formula  symmetry  system  functional  remark  E_f [eV per atom]
tetragonal Cl6Cs2GePb  P4/mmm  -  PBE  -  -1.46
CaMgSc4Se8  F-43m  -  PET-OMat-S (machine-learned potential)  -  -1.64
TaPbS2  P63/mmc  -  PBE  -  -0.88
hexagonal BiCo4Ge  P-6m2  -  SevenNet-0 (machine-learned potential)  -  0.23
LiTiPd2  Fm-3m  -  PBE  doubtful: it includes the strain energy of another functional's geometry  -0.53
Sc3InAl2N6  C2  -  r2SCAN+rVV10  -  -1.55
trigonal Re4SSeTe6  P3m1  -  rSCAN  doubtful: it includes the strain energy of another functional's geometry  0.07
trigonal S2Se4Sn3  P-3m1  P-3m1-type order, 17% pairs of dissimilar atoms  TPSS  doubtful: it includes the strain energy of another functional's geometry  -0.41
cubic Co2Ta  Fd-3m  -  PBEsol  -  -0.26
hexagonal Mn3Ni3P2Sb  P-6  -  PBE  -  -0.35
tetragonal Co2NiPt  P4mm  -  PBE  -  0.04
tetragonal Al2BaO6Sn  P4/mmm  -  r2SCAN  -  -2.50